formula & space group & theory & remark & result \\
\hline
orthorhombic GaAlAsSb & Pmc2_1 & r²SCAN & - & orientationally averaged effective hole mass (harmonic average) 0.173 m0 \\
cubic lithium cesium sulfate & F-43m & AM05 & doubtful & orientationally averaged effective hole mass (harmonic average) 2.969 m0 \\
monoclinic NiAl2S4 & C2/m & BEEF-vdW & - & orientationally averaged effective hole mass (harmonic average) 1.134 m0; maximum local spin moment 1.251 μB \\
ZnAlAsSe & R3m & r²SCAN & - & orientationally averaged effective hole mass (harmonic average) 0.283 m0 \\
monoclinic SrCa3Se8 & P2 & OFR2 & doubtful & orientationally averaged effective hole mass (harmonic average) 0.836 m0 \\
monoclinic scandium aluminate & P2_1/m & GGA-PBEsol & doubtful & orientationally averaged effective hole mass (harmonic average) 2.296 m0 \\
tetragonal Mg4Zn3O7 & I4/mmm & r²SCAN & doubtful: two programs disagree under PBEsol & orientationally averaged effective hole mass (harmonic average) 0.831 m0 \\
CsRbMg2Cl6 & Fm-3m & LDA & doubtful & orientationally averaged effective hole mass (harmonic average) 1.136 m0 \\
trigonal BaPbWO6 & P312 & GGA-PBEsol & doubtful & orientationally averaged effective hole mass (harmonic average) 2.827 m0 \\
cubic Ni2SnO4 & Fd-3m & r²SCAN+rVV10 & not the ground state & orientationally averaged effective hole mass (harmonic average) 2.014 m0; maximum local spin moment 1.671 μB \\
tetragonal Ag4TiTe4 & I-42m & GGA-PBEsol & - & orientationally averaged effective hole mass (harmonic average) 0.704 m0; shear modulus (VRH average) 15.18 GPa; E_VRH 41.22 GPa; second-order elastic constant C11 64.38 GPa; second-order elastic constant C12 37.84 GPa \\
HgBeZn2S2Se2 & P2 & PBEsol+D3(BJ) & - & orientationally averaged effective hole mass (harmonic average) 0.250 m0 \\
rhombohedral magnesium metasilicate & R32 & r²SCAN & - & orientationally averaged effective hole mass (harmonic average) 2.805 m0 \\
tetragonal TaAsO5 & P4/n & LDA & doubtful & orientationally averaged effective hole mass (harmonic average) 3.001 m0 \\
monoclinic SrCa4CdSe6 & C2/m & r²SCAN & - & orientationally averaged effective hole mass (harmonic average) 0.470 m0; maximum zone-centre phonon frequency ω_max of the modelled cell 233.6 cm^-1 \\
AlGaV2O8 & C2/m & PBEsol+U & - & orientationally averaged effective hole mass (harmonic average) 1.813 m0; enthalpy of mixing ΔH_mix from the Cmcm end members GaVO4 and AlVO4 -0.612 meV/atom \\